| crystal | theory | remark | n at 1550 nm |
|---|---|---|---|
| amorphous Ge25Sb11Si5Se59 | r2SCAN with HSE06's shift | a learned potential made the glass | 2.882 |
| amorphous Si31S43Se26 | r2SCAN with HSE06's shift | a learned potential made the glass | 1.956 |
| amorphous Ge33Si17Te50 | r2SCAN with HSE06's shift | a learned potential made the glass | 4.040 |
| amorphous Ge₄₂S₃₈Te₂₀ | r2SCAN with HSE06's shift | a learned potential made the glass | 3.099 |
| amorphous As₂₆Ge₁₈Se₅₆ | r2SCAN with HSE06's shift | a learned potential made the glass | 2.832 |
| amorphous Ge₂₂S₂₅Se₂₅Te₂₈ | r2SCAN with HSE06's shift | a learned potential made the glass | 2.724 |